First-principles data

Crystal & Space group & Case & Theory & Result \\
\hline
Ti$_{2}$MnIr$_{2}$PdAl$_{2}$ & P$\bar{4}$m2, #115 & - & MACE-MPA-0 (machine-learned potential) & bulk modulus B 175 GPa \\
Cs$_{6}$TeSO$_{8}$F$_{2}$ & F$\bar{4}$3m, #216 & (111) plane strained biaxially by +3% & DFT-r2SCAN & theoretical direct gap E$_{g}$,dir 2.844 eV \\
Ba$_{2}$CaAu & Pmmn, #59 & (100) plane strained biaxially by -2.4% & DFT-PBEsol & mean atomic volume 40.5 Å³/atom \\
YSc2Pd3 & P4/mmm & +0.8% biaxial strain in the (001) plane & TASK & theoretical bandgap 0.00 eV \\